At the PBEsol on r²SCAN geometries level, Ge migration by the vacancy mechanism in NbSi2 (space group P6222) (on Si's site, paired with a vacancy of Si) (remark: the same calculation in r2SCAN missed its lab check) shows an extrinsic diffusion activation energy (fixed vacancy concentration) of 0.67 eV.